Simulation summary

TASK on r2SCAN geometries gives Ti_Zn-doped Zn₂SnO₄ (P₄₁₂₂) at 6.25% site fraction, 1.5×10²¹ Ti/cm³ (neutral dopant in a periodic supercell, site coordinated by 6 O, undoped r2SCAN lattice parameters, site symmetry 2, without SOC) (remark: the same calculation in HSE06 missed its lab check) a Burstein–Moss shift ΔE_BM (undoped host, rigid bands, same electron concentration) of 1.284 eV, an optical effective mass m*_opt from rigidly filling the undoped host's conduction band with as many electrons of 0.487 m₀ and a bare plasma energy for the same number of electrons in the rigid bands of the undoped host of 2.09 eV. r²SCAN gives Cl-doped ZnSe (F-43m, 6.9×10²⁰ cm⁻³, 3.12% of Se sites substituted) (neutral dopants in a periodic supercell, undoped r2SCAN lattice parameters, without SOC) (remark: the same calculation in HSE06 missed its lab check) a Burstein–Moss shift ΔE_BM (undoped host, rigid bands, same electron concentration) of 1.286 eV, an optical effective mass m*_opt from rigidly filling the undoped host's conduction band with as many electrons of 0.390 m₀ and a bare plasma energy for the same number of electrons in the rigid bands of the undoped host of 1.56 eV.